DFT results

Compound & System & Method & Remark & Si 2p3/2 binding energy (referenced to the vacuum level of the adsorbate-free surface, calibrated to one measured line) [eV] & Si 2p3/2 CLS relative to the substrate component [eV] \\
\hline
SiO$_{2}$(101) (α-cristobalite, single SiOH: 4.9 nm⁻²) & Si atom (in C2H8NSi; bonded to 2 H and N, and to O of the surface) of the adsorbed product of the step O-SiH(NMe2)2* → O-SiH2(NMe2)* + MeN=CH2 (earlier: SiH(NMe2)3 binds at O-H and loses NMe2 as HNMe2), coverage 0.61 × 10¹⁴ cm⁻² & PBEsol ΔSCF on r2SCAN+rVV10 geometries & its lab check passed, but had no case like this; the product may have lower forms & 107.44 & -0.96 \\